r2SCAN gives hexagonal BTe3O3F15 (space group P63/m) (under biaxial strain of +1.5% in the (0001) plane) an electron effective mass m* of 1.20 m_e.
PBEsol predicts that SrAg2Al3 (space group P6/mmm) has a bulk modulus of 76 GPa.
LDA predicts that tetragonal Pd3Y2Zn (space group P4/mmm) (remark: doubtful: the k-mesh, or the interpolation on it, may be too coarse) has a density of states within about 0.2 eV of the Fermi energy of 0.486 states/eV per atom.
rev-vdW-DF2 predicts that rhombohedral SnSr2I6 (space group R-3m) has a mean atomic volume of 43.7 Å³/atom.
DD-r2SCANH gives tetragonal HgZn2S2Te (space group I-4m2) (at 3 gigapascals) a calculated band gap of 1.45 eV.
HSE06+BSE gives monoclinic UCa2Sb2O10 (space group C2/m) (remark: doubtful) an Eb (lowest direct exciton) of 2.280 eV and a photon energy of the first optically allowed exciton resonance of 3.616 eV.
LDA predicts that orthorhombic AlMn2WB4 (space group Pmmm) has an E_form of -0.40 eV/atom.
LDA predicts that tetragonal SnCd4S3Se2 (space group I4/mmm) (at 1 gigapascals) has a mean atomic volume of 20.9 Å³/atom.